{"compound": "orthorhombic V2Al", "space_group": "Cmcm", "method": "RPA@r²SCAN", "remark": "doubtful: it includes the strain energy of another functional's geometry", "total energy with respect to the I4/mmm structure [meV atom⁻¹]": 23.22}